With rev-vdW-DF2, we obtain for the band of the bend of CH bonded to two C and Ru (the 2nd highest in wavenumber of 5 such; one mode per cell) at the reacting site before the step O-Ru(C5H5)* + H2O → O-Ru(OH)* + CpH (earlier: RuCp2 binds at O-H and loses Cp as CpH) on α-cristobalite SiO2(101) with a single-silanol density of 4.9 nm⁻² (slab model with a cell area of 1.6 nm²) (remark: such values missed their lab check in r2SCAN+rVV10) a band position (harmonic approximation) of 1223 cm⁻¹.
With rev-vdW-DF2, we obtain for the band of the antisymmetric Si-N stretch of N bonded to Hf and two Si (one mode per cell) at the reacting site after the step N-HfCl3* + N2H4 → N-HfCl2(NHNH2)* + HCl (earlier: HfCl4 binds at N-H and loses Cl as HCl) on (0001) surface of β-Si3N4 bearing 6.0 NH2 and 6.0 NH per square nanometer (slab model with a cell area of 1.5 nm²) (remark: such values missed their lab check in r2SCAN+rVV10; the product may have lower forms) a band position (harmonic approximation) of 1024 cm⁻¹.